Simulation summary

Within a mean-field microkinetic model on RPBE//rev-vdW-DF2 (worse than guessing on published processes), the thermal ALD cycle Ru(tmm)(CO)3 / purge / N2H4 / purge for Ru on Ru(10-11) (doses: 10 Pa for 2 s then 100 Pa for 10 s, with 5 s purges, tmm: trimethylenemethane) (remark: this model missed its lab check; the model has no sink for the precursor's carbon, so any that stays limits growth; no growth of Ru, with solid C favoured; that may be false, as this functional puts deposition too far uphill) is found to have a net GPC (Ru, 100 °C) of 0.00 atoms/nm², a net GPC (Ru, 200 °C) of 0.00 atoms/nm² and a net GPC (Ru, 300 °C) of 0.15 atoms/nm².